[HSE06] Ag₂HgSnTe₄ (space group I4̄2m): calculated VBM–CBM gap = 0.3 eV
[PBEsol] Al₂AsBi₃GaIn (space group Pm), pressure: 2 GPa (remark: without LO-TO splitting): ω_max(Γ) = 321 cm^-1
[PBEsol] HfSi (space group P63/mmc): frequency of the lowest Γ-point optical mode (negative values denote imaginary frequencies) = 80.25 cm^-1
[r2SCAN] Ba₃GaO (space group Pm3̄m): ρ = 5.172 g/cc, avg. NN distance rNN = 2.938 Å, a-axis lattice constant = 5.427 Å, average nearest-neighbor distance at the 12-coordinate Ga site = 3.837 Å